Task: estimate the LDA result for tetragonal AlCu<sub>2</sub>Pt (space group P4/mmm, no. 123).
Answer: bulk modulus 204 GPa

Q: What does SevenNet-l3i5 (machine-learned potential) give for rhombohedral IrCsTe<sub>2</sub> (space group R-3m, no. 166)?
A: The bulk modulus is 48 GPa.

Q: What does r2SCAN give for cubic Bi<sub>3</sub>In<sub>4</sub>Sb (space group P-43m, no. 215)?
A: The bulk modulus is 38 GPa.

Q: What does PET-OMAD-S+D3(BJ) (machine-learned potential) give for tetragonal Sr<sub>2</sub>GeSiN<sub>4</sub> (space group I-4, no. 82)?
A: The bulk modulus is 129 GPa.

Q: What does PBEsol give for orthorhombic GaHg<sub>2</sub>AgSe<sub>2</sub>S<sub>2</sub> (space group Fmm2, no. 42)?
A: The bulk modulus is 60 GPa.

Q: What does PET-MAD-S 1.6 (machine-learned potential) give for monoclinic SnSi<sub>4</sub>Ge<sub>2</sub>C<sub>3</sub> (space group Cm, no. 8)?
A: The bulk modulus is 130 GPa.

Q: What does PET-MAD-S 1.6+D3(BJ) (machine-learned potential) give for Zn4Se3SF4 (space group P1)?
A: The bulk modulus is 19 GPa.

Task: estimate the PBEsol result for tetragonal Ir<sub>2</sub>BaSb<sub>2</sub> (space group I4/mmm, no. 139).
Answer: bulk modulus 76 GPa

Task: estimate the GAM result for rhombohedral Ca<sub>4</sub>N<sub>2</sub>ClI (space group R-3m, no. 166).
Answer: bulk modulus 51 GPa

Task: estimate the PBEsol result for CdBiP (space group I212121).
Answer: bulk modulus 37 GPa

Task: estimate the SevenNet-0 (machine-learned potential) result for tetragonal Zr<sub>2</sub>Hf<sub>2</sub>CN<sub>3</sub> (space group P4/mmm, no. 123).
Answer: bulk modulus 253 GPa

Task: estimate the PBEsol result for cubic PdY<sub>3</sub>Ba (space group Pm-3m, no. 221).
Answer: bulk modulus 45 GPa